Calculations on BaCu4As2 (space group R-3m) with DFT-r2SCAN yield a flat-surface solar absorptance of 57 %, a plasmonic FOM (−Re ε/Im ε) at 800 nm of 0.00, a reflectivity at 800 nm of 45 %, a light transmittance τv of a layer of thickness 10 nm under daylight illumination of 28 %, a 800 nm reflectivity contrast between light polarizations of 5 points and an intermediate-to-maximum principal plasma frequency ratio of 1.
With r²SCAN+rVV10, we obtain for PtBi2 (space group Fm-3m) a flat-surface solar absorptance of 35 % and a mean absorption cross section per unit volume of a small sphere in water at wavelengths from 400 to 700 nm of 15.4 μm² per μm³.
With DFT-r2SCAN, we obtain for Ga4Al6Sn (space group I4/mmm) a flat-surface solar absorptance of 8 %, a plasmonic FOM (−Re ε/Im ε) at 633 nm of 2.60, a reflectivity at 633 nm of 91 %, a light transmittance τv of a layer of thickness 10 nm under daylight illumination of 8 %, a 633 nm reflectivity contrast between light polarizations of 1 points and a mean interband contribution to Im ε between 800 and 2500 nm of 103.7.
With r²SCAN+rVV10, we obtain for Ba7Ga4Sb9 (space group Pmmn) a flat-surface solar absorptance of 62 %, a plasmonic FOM (−Re ε/Im ε) at 1550 nm of 0.00, a reflectivity at 1550 nm of 35 %, a light transmittance τv of a layer of thickness 10 nm under daylight illumination of 33 %, a 1550 nm reflectivity contrast between light polarizations of 2 points and an intermediate-to-maximum principal plasma frequency ratio of 0.06.
With DFT-r2SCAN, we obtain for BaSrAl8 (space group P4/mmm) a flat-surface solar absorptance of 40 %, a plasmonic FOM (−Re ε/Im ε) at 633 nm of 0.00, a reflectivity at 633 nm of 60 %, a light transmittance τv of a layer of thickness 10 nm under daylight illumination of 13 % and a 633 nm reflectivity contrast between light polarizations of 1 points.
With DFT-r2SCAN, we obtain for TaNbB4 (space group Pmmm) (wavelength: 1550, thickness: 10) a flat-surface solar absorptance of 23 %, a luminous transmittance T_lum at a film thickness of 10 nm of 22 % and a spectral width of the hyperbolic region of 0.00 eV.
Calculations on tetragonal PdBi2 with r²SCAN+rVV10 yield a flat-surface solar absorptance of 36 % and a plasmonic FOM (−Re ε/Im ε) at 800 nm of 0.00.
Calculations on Tl2Ta3S6 (space group R32) with r²SCAN+rVV10 yield a flat-surface solar absorptance of 67 %, a plasmonic FOM (−Re ε/Im ε) at 633 nm of 0.00 and a reflectivity at 633 nm of 26 %.
With DFT-r2SCAN, we obtain for Zr2AsTe2 (space group R-3m) a flat-surface solar absorptance of 56 %, a plasmonic FOM (−Re ε/Im ε) at 633 nm of 0.00, a reflectivity at 633 nm of 41 % and a light transmittance τv of a layer of thickness 10 nm under daylight illumination of 34 %.
With r²SCAN+rVV10, we obtain for Ba3CrN3 (space group P6_3/m) (wavelength: 633, thickness: 10) a flat-surface solar absorptance of 75 %, a luminous transmittance T_lum at a film thickness of 10 nm of 59 % and a spectral width of the hyperbolic region of 0.34 eV.
With DFT-r2SCAN, we obtain for SrMgPd (space group Pnma) a flat-surface solar absorptance of 35 %, a plasmonic FOM (−Re ε/Im ε) at 633 nm of 0.73, a reflectivity at 633 nm of 65 % and a light transmittance τv of a layer of thickness 10 nm under daylight illumination of 38 %.
With DFT-r2SCAN, we obtain for Pt4CuAl7 (space group P-43m) a flat-surface solar absorptance of 22 %, a plasmonic FOM (−Re ε/Im ε) at 532 nm of 1.61, a reflectivity at 532 nm of 74 %, a light transmittance τv of a layer of thickness 10 nm under daylight illumination of 39 % and a 532 nm reflectivity contrast between light polarizations of 0 points.
Calculations on YPt2In (space group Fm-3m) with DFT-r2SCAN yield a flat-surface solar absorptance of 27 %, a plasmonic FOM (−Re ε/Im ε) at 633 nm of 2.10, a reflectivity at 633 nm of 79 %, a light transmittance τv of a layer of thickness 10 nm under daylight illumination of 58 %, a 633 nm reflectivity contrast between light polarizations of 0 points and an intermediate-to-maximum principal plasma frequency ratio of 1.
Calculations on SrHg2Tl (space group P4/mmm) with DFT-r2SCAN yield a flat-surface solar absorptance of 20 %, a plasmonic FOM (−Re ε/Im ε) at 532 nm of 1.93, a reflectivity at 532 nm of 77 %, a light transmittance τv of a layer of thickness 10 nm under daylight illumination of 45 % and a 532 nm reflectivity contrast between light polarizations of 1 points.
With DFT-r2SCAN, we obtain for Rh2As (space group Fm-3m) a flat-surface solar absorptance of 43 %, a plasmonic FOM (−Re ε/Im ε) at 633 nm of 0.00, a reflectivity at 633 nm of 49 %, a light transmittance τv of a layer of thickness 10 nm under daylight illumination of 26 %, a 633 nm reflectivity contrast between light polarizations of 0 points and a mean interband contribution to Im ε between 800 and 2500 nm of 14.0.
Calculations on Cu3Au-type PtCu3 with DFT-r2SCAN yield a flat-surface solar absorptance of 33 %, a plasmonic FOM (−Re ε/Im ε) at 532 nm of 0.53, a reflectivity at 532 nm of 61 %, a light transmittance τv of a layer of thickness 10 nm under daylight illumination of 26 % and a 532 nm reflectivity contrast between light polarizations of 0 points.
Calculations on MgIn2 (space group I41/amd) with DFT-r2SCAN yield a flat-surface solar absorptance of 11 %, a plasmonic FOM (−Re ε/Im ε) at 633 nm of 2.45, a reflectivity at 633 nm of 89 % and a light transmittance τv of a layer of thickness 10 nm under daylight illumination of 15 %.
Calculations on BaIn2Pb2 (space group I4/mmm) with DFT-r2SCAN yield a flat-surface solar absorptance of 40 %, a plasmonic FOM (−Re ε/Im ε) at 532 nm of 0.20, a reflectivity at 532 nm of 61 %, a light transmittance τv of a layer of thickness 10 nm under daylight illumination of 17 % and a 532 nm reflectivity contrast between light polarizations of 6 points.
Calculations on TiIrSn (space group F-43m) with DFT-r2SCAN yield a flat-surface solar absorptance of 52 %, a plasmonic FOM (−Re ε/Im ε) at 633 nm of 0.00, a reflectivity at 633 nm of 56 %, a light transmittance τv of a layer of thickness 10 nm under daylight illumination of 15 %, a 633 nm reflectivity contrast between light polarizations of 0 points and an intermediate-to-maximum principal plasma frequency ratio of 1.
Calculations on Pt5TlAs (space group P4/mmm) with DFT-r2SCAN yield a flat-surface solar absorptance of 38 %, a plasmonic FOM (−Re ε/Im ε) at 633 nm of 0.06, a reflectivity at 633 nm of 63 % and a light transmittance τv of a layer of thickness 10 nm under daylight illumination of 14 %.
With DFT-r2SCAN, we obtain for ScPtSi (space group Pnma) a flat-surface solar absorptance of 48 %, a plasmonic FOM (−Re ε/Im ε) at 633 nm of 0.00, a reflectivity at 633 nm of 48 % and a light transmittance τv of a layer of thickness 10 nm under daylight illumination of 34 %.
Calculations on PdInSn (space group Pnma) with DFT-r2SCAN yield a flat-surface solar absorptance of 29 %, a plasmonic FOM (−Re ε/Im ε) at 633 nm of 0.06, a reflectivity at 633 nm of 58 %, a light transmittance τv of a layer of thickness 10 nm under daylight illumination of 15 % and a 633 nm reflectivity contrast between light polarizations of 4 points.
With DFT-r2SCAN, we obtain for YSb3 (space group Pm-3m) a flat-surface solar absorptance of 24 %, a plasmonic FOM (−Re ε/Im ε) at 633 nm of 0.82, a reflectivity at 633 nm of 77 % and a light transmittance τv of a layer of thickness 10 nm under daylight illumination of 16 %.
With DFT-r2SCAN, we obtain for Pd5AgP (space group P4/mmm) a flat-surface solar absorptance of 38 %, a plasmonic FOM (−Re ε/Im ε) at 633 nm of 0.28, a reflectivity at 633 nm of 57 %, a light transmittance τv of a layer of thickness 10 nm under daylight illumination of 27 %, a 633 nm reflectivity contrast between light polarizations of 10 points and a mean interband contribution to Im ε between 800 and 2500 nm of 34.9.